First-principles data

Formula; Space group; Functional; Long-wavelength limit of the optical refractive index n∞; High-frequency dielectric constant; Refractive index at 589 nm; Static electronic birefringence; Birefringence at 589 nm; Absorption threshold for vertical transitions at α = 1 μm⁻¹ [eV]
bismuth copper sulfide BiCu3S3; P212121, No. 19; r²SCAN shifted to the HSE06 gap; 3.04; 9.24; 3.68; 0.141; 0.284; 2.02